First-principles data

Calculations on pyrochlore In₂Ir₂O₇ with r2SCAN+rVV10 yield a modulus of rigidity of 89 GPa and a Young's modulus E of 236 GPa.
Calculations on La₅C₂Cl₉ [P1̄, triclinic] with r2SCAN yield a modulus of rigidity of 18 GPa and a Young's modulus E of 46 GPa.
Calculations on PdCd₈Zn₇Sn₁₆Sb₃₂ [P4̄, tetragonal] with r2SCAN+rVV10 yield a modulus of rigidity of 18 GPa and a Young's modulus E of 48 GPa.
With r2SCAN, we obtain for Rh₁₈Zn₁₁B₈ [P4/mbm, tetragonal] a modulus of rigidity of 86 GPa and a Young's modulus E of 228 GPa.
With r2SCAN, we obtain for BeIn₂SiN₄ [I4̄, tetragonal] a modulus of rigidity of 100 GPa and a Young's modulus E of 253 GPa.
With r2SCAN+rVV10, we obtain for Mg3ZnTe4 [I-42m] a modulus of rigidity of 15 GPa and a Young's modulus E of 41 GPa.
Calculations on Al₄SiO₈ [C2/m, monoclinic] with r2SCAN yield a modulus of rigidity of 119 GPa and a Young's modulus E of 300 GPa.
With r2SCAN+rVV10, we obtain for Ca₃ZnO [Pm3̄m, cubic] a modulus of rigidity of 33 GPa and a Young's modulus E of 81 GPa.
With r2SCAN, we obtain for Cs₂BaNb₂O₇ [Fmm2, orthorhombic] a modulus of rigidity of 28 GPa and a Young's modulus E of 71 GPa.
Calculations on Pd2Si [P-62m] with r2SCAN yield a modulus of rigidity of 53 GPa and a Young's modulus E of 146 GPa.
With r2SCAN, we obtain for La₂Ti₂O₇ [Cmc2₁, orthorhombic] a modulus of rigidity of 71 GPa and a Young's modulus E of 183 GPa.
Calculations on Y3Bi2Se [P-3m1] with r2SCAN+rVV10 yield a modulus of rigidity of 41 GPa and a Young's modulus E of 102 GPa.
With r2SCAN+rVV10, we obtain for NaLi₂Bi [Fm3̄m, cubic] a modulus of rigidity of 23 GPa and a Young's modulus E of 54 GPa.
With r2SCAN, we obtain for Mg₂Zr [C2/m, monoclinic] a modulus of rigidity of 27 GPa and a Young's modulus E of 71 GPa.
Calculations on MgVO₂ [R3̄m, rhombohedral] with r2SCAN+U yield a modulus of rigidity of 121 GPa and a Young's modulus E of 295 GPa.
With PBEsol, we obtain for LiIn [Fd-3m] a modulus of rigidity of 12 GPa and a Young's modulus E of 34 GPa.
Calculations on TiP-type HfP with r2SCAN yield a modulus of rigidity of 90 GPa and a Young's modulus E of 226 GPa.
With r2SCAN, we obtain for HfNb₂B₄ [Immm, orthorhombic] a modulus of rigidity of 225 GPa and a Young's modulus E of 529 GPa.
Calculations on MnGa₄O₈ [C2/m, monoclinic] with r2SCAN yield a modulus of rigidity of 80 GPa and a Young's modulus E of 207 GPa.
With r2SCAN, we obtain for VCu₂ [I4/mmm, tetragonal] a modulus of rigidity of 58 GPa and a Young's modulus E of 154 GPa.
Calculations on AcPt2Al [P63/mmc] with r2SCAN yield a modulus of rigidity of 36 GPa and a Young's modulus E of 98 GPa.
With r2SCAN, we obtain for InTaO₄ [Pbcn, orthorhombic] a modulus of rigidity of 102 GPa and a Young's modulus E of 264 GPa.
With r2SCAN, we obtain for Mn₂Fe₃Ge [I4₁/amd, tetragonal] a modulus of rigidity of 61 GPa and a Young's modulus E of 158 GPa.
Calculations on cubic perovskite CsMnF₃ with r2SCAN+U yield a modulus of rigidity of 34 GPa and a Young's modulus E of 87 GPa.